When a primary C recoil in SiC (space group F-43m) (bonded to 4 Si, 184-atom cell at 0 K, kicked along [1 0.08 0.09], 55° from pointing at a bonded neighbour, on a line that passes 0.5 Å from the C atom 4.3 Å ahead, one trajectory after a recoil of 22.6 eV) is calculated with PBEsol on r²SCAN geometries (remark: not checked against measurements), the potential energy over the perfect crystal's (at the trajectory's highest frame) is 17.27 eV.
When a primary Si recoil in Si (space group Fd-3m) (bonded to 4 Si, 144-atom cell at 0 K, kicked along [-0.46 -1 -0.53], 60° from pointing at a bonded neighbour, on a line that passes 0.8 Å from the Si atom 4.4 Å ahead, one trajectory after a recoil of 13.1 eV) is calculated with PBEsol on r²SCAN geometries (remark: not checked against measurements), the potential energy over the perfect crystal's (at the trajectory's highest frame) is 9.52 eV.
We ran HSE06 on r²SCAN geometries on a primary Mg recoil in MgO (space group Fm-3m) (bonded to 6 O, 184-atom cell at 0 K, kicked about 3° off [111], 52° from pointing at a bonded neighbour, on a line that passes 0.2 Å from the O atom 3.6 Å ahead, one trajectory after a recoil of 67.5 eV) (remark: not checked against measurements) and found that its potential energy over the perfect crystal's (at the trajectory's highest frame) is 45.54 eV.
We ran r²SCAN molecular dynamics on a primary As recoil in GaAs (space group F-43m) (bonded to 4 Ga, 144-atom cell at 0 K, kicked along [0.17 -1 0.01], 48° from pointing at a bonded neighbour, on a line that passes 1.6 Å from the Ga atom 4.4 Å ahead, one trajectory after a recoil of 15.7 eV) and found that its potential energy over the perfect crystal's (at 6.57 fs) is 0.95 eV, its potential energy over the perfect crystal's (at 8.39 fs) is 1.49 eV, its potential energy over the perfect crystal's (at 12.16 fs) is 2.78 eV, its potential energy over the perfect crystal's (at 18.21 fs) is 4.61 eV, its potential energy over the perfect crystal's (at 27.2 fs) is 5.67 eV and its potential energy over the perfect crystal's (at 39.64 fs) is 6.72 eV.